Calculations on Hg3Zn2Te5 in R-3m with r2SCAN (remark: doubtful: the k-mesh, or the interpolation on it, may be too coarse) yield an electronic density of states near the Fermi level (within about 0.2 eV) of 0.483 states/eV per atom.

Calculations on HfMnCoSn in F-43m with HSE06 yield a lowest zone-center optical phonon frequency (negative if imaginary) of 176.7 cm-1.

With PET-OMat-S (machine-learned potential), we obtain for GeN4Sc2Zn in I-42m, #121 an incompressibility of 139 GPa.

With HSE06, we obtain for tetragonal scheelite BiO4V in I4_1/a, #88 ((001) in-plane biaxial strain of +1.6%, no out-of-plane cell relaxation) a calculated Eg of 3.50 eV.

With r2SCAN, we obtain for Ag2Cs2HfSe4 in C222, #21 a hole effective mass (harmonic mean over directions) of 0.805 m_0, a polycrystalline shear modulus in the Voigt-Reuss-Hill approximation of 12.78 GPa, a VRH-averaged elastic modulus E of 32.29 GPa, a ν_VRH of 0.263 and a longitudinal sound velocity vl (polycrystalline) of 2.667 km/s.

Calculations on CsOsF6 in R-3m (+0.5% uniaxial strain along [1-100]) with r2SCAN yield a net magnetization of 0.38 Bohr magnetons per atom.

Calculations on Co4Si in I4/m, #87 (parallel spin alignment) with PBEsol (remark: doubtful) yield a net magnetization of 0.81 Bohr magnetons per atom.

Calculations on FeCoNi5 in R3m with PBEsol yield a net magnetization of 1.02 Bohr magnetons per atom.

With PBEsol+DMFT, we obtain for CuMnPt12Ta2 in I4/mmm, #139 (-1% biaxial strain parallel to (001)) a calculated Eg of 0.00 eV.

With PBEsol, we obtain for Sr2Cu2O5 in Pbam (+2.4% uniaxial strain along [100]) a mean atomic volume of 12.2 A^3/atom.

Calculations on CdHg3MgTe5 in R3m, #160 (P = 1.5 GPa) with PBE0-1/3 yield a calculated direct band gap of 1.696 eV.

Calculations on Cr5CsSe8 in C2/m, #12 (P = 2 GPa) with HSE06 yield a calculated Eg of 0.82 eV.

With PBEsol, we obtain for Ni3Ti in Fm-3m, #225 an electronic density of states near the Fermi level (within about 0.2 eV) of 0.831 states/eV per atom and a mean carrier speed at the Fermi energy of 2.607 10⁵ m/s.

Calculations on Ga3AlN3P in R3m (-1% biaxial strain in the (0001) plane) with GW (G₀W₀@HSE06) yield a calculated direct band gap of 1.251 eV.

Calculations on BiIrNiSbSr in P4/nmm, #129 with SG4 yield a reflectivity at 589 nm of 42.47 %, a refractive index n (λ = 589 nm) of 2.381, an absorption index k at 589 nm of 2.263, a refractive index n (λ = 193 nm) of 1.549 and an absorption index k at 193 nm of 2.222.

Calculations on CoFeIn in I4mm, #107 with SevenNet-0 (machine-learned potential) (remark: doubtful: it relaxed to a cell whose proportions differ from the given one's by over 8%) yield a second-order elastic constant C11 of 126.7 GPa, a second-order elastic constant C12 of 129.4 GPa, a second-order elastic constant C13 of 109.1 GPa, a second-order elastic constant C33 of 193.0 GPa and a second-order elastic constant C44 of 43.89 GPa.

Calculations on Al2As2In3Sb3 in Cm, #8 (P = 1.5 GPa) with HSE06 yield a calculated direct band gap of 0.961 eV.

With PBE0@PBE, we obtain for monoclinic AlNbO4 (+0.8% strain applied along the [010] axis) a calculated direct band gap of 6.468 eV.

Calculations on Al3Cu4Pt in P2/m, #10 with PBEsol yield an E_f of -0.32 eV/atom.

Calculations on CaCu2Sn2 in C2/m, #12 with HSE06 yield an electronic density of states near the Fermi level (within about 0.2 eV) of 0.300 states/eV per atom.

Calculations on AgCdCuSiTe4 in I-4, #82 with PBEsol (remark: doubtful: the gap is so narrow that the bands may be inverted) yield an electron effective mass of 0.04 m_0.

Calculations on Pb4H6Cl10Si4 in P-1 (-2.4% uniaxial strain along [100]) with rVV10 yield a strain-induced change in total energy of 0.857 meV atom⁻¹ and an axial stress under uniaxial loading (tensile positive) of -0.446 GPa.

Calculations on As2CdCoMgO8 in P1, #1 ((001) in-plane biaxial strain of +1.6%, no out-of-plane cell relaxation) with PBEsol (remark: doubtful) yield a hole effective mass (harmonic mean over directions) of 5.318 m_0.

With PBEsol, we obtain for BaO4Ru in I4_1/amd, #141 a mean atomic volume of 18.4 A^3/atom.